Computed values

Calculations on polar orthorhombic Hf0.5Zr0.5O2 (space group 29) with cation-site Ca at 6.25% and compensating O vacancies on 3.12% of the O sublattice (fully relaxed Hf15Zr15Ca2O62 supercell, one special quasi-random structure) with DFT-PBEsol (remark: not checked against measurements) yield a cell parameter a of 5.249 angstrom, a b lattice parameter of 5.039 angstrom and a lattice parameter c of 5.097 angstrom.

Calculations on an extra Cu atom in amorphous Hf2Si2O5N2 (charge 0, mean over cells' lowest sites) with HSE06 on r²SCAN geometries (remark: not checked against measurements; a learned potential made the glass; charge or spin leaves the guest in some cells) yield a dissolution energy with respect to a free Cu atom of -1.13 eV.

With PBEsol on HSE06 geometries, we obtain for a V_Si center in zinc-blende SiGe in F-43m, #216 (an ordered alloy, charge -3, spin 1/2, about C2v symmetry, nucleus: Ge with 3 Si at 2.43 to 2.47 Å, with the most spin, mean of 2 alike) (remark: the isotropic part lacks core polarization) an a_iso(⁷³Ge) of -147 MHz and a ⁷³Ge dipolar hyperfine constant T (A∥ = a_iso + 2T) of -5.07 MHz.

With PBE0-D3(BJ)//ωB97X-D3(BJ), we obtain for gaseous Si(CF3) (name: (trifluoromethyl)silicon) (remark: not checked against measurements) an IP_vert of 8.56 eV, an adiabatic ionization energy (rearranged cation) of 6.78 eV, a vertical electron affinity of 1.79 eV and a vertical photodetachment energy of the anion of 2.06 eV.

With LC-ωPBE-D3(BJ)/SMD//B3LYP-D4, we obtain for water attack on cluster-modeled In2O3 (In(OH)F(H2O)-OIn(OH)2(H2O)) with In-O bond rupture in aqueous solution (hydrolysis pathway, in pure water, 3 extra water molecules treated explicitly) (remark: this method missed its lab check; includes the metal's uptake of water; the metal may hold too few waters; forms with a further bridge, which can be much lower, were left out) a G(reactant complex) − G(separated reactants) at 25 °C of -45.6 kJ mol⁻¹, a Gibbs free energy of activation for In–O bond cleavage at 25 °C relative to the separated reactants of 1.1 kJ mol⁻¹ and a relative Gibbs energy of the post-reaction complex (25 °C, separated reactants as zero) of -9.6 kJ mol⁻¹.

Calculations on a Cl_i center in AlSc in Pm-3m, #221 (lowest-energy site, Cl coordinated by 2 Al and 4 Sc, relative to gas-phase Cl2) with r²SCAN+rVV10 on rescaled r²SCAN geometries (remark: not checked against measurements) yield a solution energy without ZPE correction of 0.68 eV and an energy of solution corrected for zero-point vibrations using r2SCAN frequencies of 0.72 eV.

Calculations on Mo(CO)6 adsorbed on a full inhibitor layer of 2,2,6,6-tetramethyl-3,5-heptanedione (enol) (bound by Hthd → C11H19O2* + ½ H2; 1.3 per nm²) on bare tungsten(110) (in-plane cell area 1.48 nm², pressure of the gas 10 Pa) with transition-state theory on r²SCAN+rVV10 (remark: not checked against measurements; it binds more strongly between the inhibitors; its electronic state is in doubt; with estimated vibrations) yield a lg θeq for molecular adsorption at 250 °C, with no reactions considered of -8.2.

With HSE06 ΔSCF on r²SCAN+rVV10 geometries, we obtain for a C atom (in C5HF6O2; bonded to 3 F and C; one of 2 alike) of reacted hexafluoroacetylacetone (enol) (split into C5HF6O2 (on Al) and H (on O)) on bare, unpassivated (0001) surface of the α polymorph of Al2O3 (adsorbed at an areal density of 0.73/nm²) (remark: not checked against measurements; other products may be lower; less sure, as electrons probably drifted into a level that the hole pulls down) a C 1s binding energy shift relative to gas-phase Hhfac (C bonded to 3 F and C, at 1.32, 1.34, 1.35 and 1.54 Å from its heavy neighbors) of -0.73 eV.

Calculations on the reaction Si-F + H2O → Si-OH + HF of one molecule with one Si-F bond in fluorosilicate glass (SiOF) with 7% F (modelled as Si36F8O68) (mean over 3 typical bonds) with r²SCAN on r²SCAN+rVV10 geometries (remark: the same calculation in r2SCAN+rVV10 missed its lab check on reaction energies; the glass is a bond-switching model) yield a reaction energy ΔE (from the isolated molecule and bare glass, byproduct released as gas, negative if favorable) of 0.36 eV.

Calculations on F⁻-induced Ge–O bond scission in the GeO2 model cluster Ge(OH)2F-OGe(OH)3 in water (3 extra explicit H2O, [etchant] = 1 M, associative pathway) with PBE0-D3(BJ)/SMD//B3LYP-D4 (remark: this method missed its lab check; the change with temperature is unreliable) yield a log10 of the pseudo-first-order Eyring rate constant per bond in s⁻¹ at 80 °C and 1 mol/L etchant of 4.8.

With DFT (r2SCAN), we obtain for a Zn atom (neighbours O at 1.97, 1.98, 1.99 and 2.01 Å; nearest metal Ga at 2.83 Å; 5.25 Å from the defect) at an O vacancy holding one H (charge 0; as H on metal; the missing O was bonded to 4 Zn; nearest metals Zn at 1.5 Å, Zn at 2.3 Å, Zn at 2.9 Å, Zn at 3.1 Å and Zn at 3.2 Å) in amorphous In-Ga-Zn-O (In:Ga:Zn = 1:1:4) (remark: a learned potential made the glass; it may ionize in a larger cell; this form is never the stable one in HSE06) a s-orbital spin population in the atom's PAW sphere of 0.006 electrons, a p contribution to the atom's net spin in its projector augmented-wave (PAW) sphere of 0.004 electrons and a d-projected spin population within the atomic PAW sphere of 0.000 electrons.

Calculations on B on N's site in wurtzite AlN in P63mc (charge +4, B relaxed off the site, like an interstitial beside a vacancy, no free-carrier scattering, 1e20 defects/cm³, averaged over directions) with PBEsol (partly with r²SCAN force constants) + T-matrix and Boltzmann transport (remark: the same calculation in r2SCAN missed its lab check on dopants that give free carriers; the defect's scattering is probably a little low) yield a 200 K lattice thermal conductivity of 141 W m⁻¹ K⁻¹, a 400 K lattice thermal conductivity of 79.7 W m⁻¹ K⁻¹ and a 600 K lattice thermal conductivity of 59.5 W m⁻¹ K⁻¹.